Calculated properties

[PET-MAD (a learned potential)] Σ13(320) grain boundary in Mo with O in hole 1 and its roomy atom taken out and S for its tight atom: segregation energy normalized by the number of defects = -2.33 eV, boundary energy γ = -0.249 J/m2, excess volume per unit grain boundary area = 0.854 Å
[LDA (CP2K, unrelaxed, minimal basis)] a Σ3(112) grain boundary in Mo: grain boundary specific resistivity = 0.3773 fΩ m²
[ωB97M-V (Psi4, def2-TZVPD)] Al(CH3) insertion into H3C-SiH2Cl: activation barrier for insertion = 110.72 kJ/mol, reaction energy ΔE = -90.86 kJ/mol, singlet–triplet separation of the inserting reagent = 223.58 kJ/mol
[HSE06 + spin-orbit coupling] B dopant occupying void site 3, surrounded by 1 Ti, 2 Ge and 1 Si atoms, in the film of amorphous-Ti0.50(Si,Ge)0.50-on-Si0.5Ge0.5 contact sample 4: E_seg relative to the bulk = -0.912 eV, ΔΦ_Bn = 0.187 eV
[HSE06 (our DFT code, free layers: 2, layers: 4)] oxygen adsorbed on V(110): adsorption energy of oxygen at a coverage of 1/4 ML = -5.42 eV, differential adsorption energy of oxygen on going from 1/4 to 1/2 monolayer = -4.69 eV, differential O chemisorption energy (1/2 → 1 ML) = -3.61 eV, adsorbate-induced work function change at 1/4 ML = -0.36 eV
[a tunnelling model on r²SCAN (VASP, relaxed)] Si-site P at the junction of amorphous Ti0.50Si0.50 with Si (sample no. 7, layer 1, site no. 3, local environment: 4 Ti, 2 Si): log₁₀(ρ_c in Ω·cm²) = -9.23
[PET-MAD (a learned potential)] O-Sc-O migration pathway of Ga at a thick Si(001)–SiO2 interface with Sc in place of Si⁴⁺ (structural model C, 132° and 138° Si-O-Si angles around site 4): energy difference for the hop (final minus initial) = -0.503 eV, migration energy = 0.211 eV
[r²SCAN (VASP, spin orbit: False)] O2 on a Re monolayer on Ir(111) under -3.5% strain with 1/2 ML of preadsorbed O: barrier to O2 dissociation = 0.25 eV, reaction energy for dissociative O2 adsorption = -5.64 eV, φ of the starting surface before O2 is added = 5.88 eV